First-principles data

Task: estimate the r²SCAN result for β-lanthanum disulfide(0 1 0) (S termination above La).
Answer: surface formation energy 0.6 J m⁻²

Task: estimate the r²SCAN result for the Ga_Mo–Mo_Ga double antisite in GaMo4Se8 in F-43m, No. 216 (charge: 0).
Answer: energy cost of swapping two nearby atoms 2.96 eV

Q: What does RPA+ on r2SCAN's orbitals give for interstitial sodium diffusion in rhombohedral lithium tantalate (singly positive) (remark: this method missed its lab check)?
A: The 3D migration barrier is 2.29 eV.

Task: estimate the r²SCAN result for MnCo3Ga2(1 1 0) in Cmmm, No. 65 (half a layer of Co termination above Ga, Co and Mn).
Answer: sphere-integrated magnetisation of the outermost cobalt atoms 2.07 μ_B